Computed values

At the DD-PBE0 on HSE06 geometries level, C on Al's site next to Zn on Al's site in α-Al2O3 (space group R-3c) (charge +1, spin 1/2, about C1 symmetry, nucleus: Al with 6 O at 1.83 to 1.99 Å, 1.83 Å from the atom with the most spin) shows a quadrupole coupling eQVzz/h of ²⁷Al of -2.74 MHz and a net spin on the atom (in its Voronoi cell) of -0.007 electrons.